First-principles data

r2SCAN+rVV10 predicts that an inhibitor layer of acetone (bound by acetone → C3H5O* + ½ H2) on clean tungsten (110) surface (grafting density 0.7 molecules/nm², 1.48 nm² simulation cell) has a mean length of the C-W bonds to the surface of 2.33 Å, a mean length of the O-W bonds to the surface of 2.14 Å, a mean Bader charge of a molecule's largest adsorbed fragment of -1.16 e and a change in the cell's dipole moment from the uninhibited surface (positive if its positive end points outward) of 0.35 e Å.